First-principles data

r²SCAN predicts that Cd4MgO8Zn3 in P1, no. 1 has an avg. distance from Mg to its 4 NNs of 1.971 Å.